Simulation summary

ordered NiGe1.5Si0.5 (space group Aem2) / r²SCAN / E_f -0.12 eV atom⁻¹
Hf6ScGaN (space group P3m1) / GGA-PBEsol / E_f -0.48 eV atom⁻¹
HfZrPtS6 (space group P3m1) / N12 (remark: doubtful: it includes the strain energy of another functional's geometry) / E_f -1.05 eV atom⁻¹
Ba3SnTe4 (space group Pmm2) / GAM / E_f -1.18 eV atom⁻¹
CaFeCl5 (space group C2/c) / MACE-MPA-0 (machine-learned potential) (remark: not the ground state) / E_f -1.46 eV atom⁻¹
Y4ZrN5 (space group I4/m) / BEEF-vdW / E_f -1.73 eV atom⁻¹
Mn2FeAl3 (space group P4/mmm) / PET-OMat-S (machine-learned potential) / E_f -0.30 eV atom⁻¹
Sr2Ge3O8 (space group C2/m) / r²SCAN / E_f -2.35 eV atom⁻¹
LaScCu2Ni2 (space group P-3m1) / revTPSS (remark: doubtful: it includes the strain energy of another functional's geometry) / E_f -0.20 eV atom⁻¹
CoNi2Ga3 (space group P4/mmm) / OFR2 / E_f -0.33 eV atom⁻¹
Pt2NiAgCo8 (space group P2/m) / r²SCAN (remark: doubtful: it includes the strain energy of another functional's geometry) / E_f 0.04 eV atom⁻¹
W6Ru7 (space group R-3m) / GGA-PBEsol / E_f 0.17 eV atom⁻¹